orthorhombic Al6ZnAg (Amm2) by r2SCAN -> ε_2^inter(3 eV) 9.8, ε_2^inter(5 eV) 2.0
orthorhombic CuPd4Mo (Pmmm) by r2SCAN -> ε_2^inter(3 eV) 16, ε_2^inter(5 eV) 5.5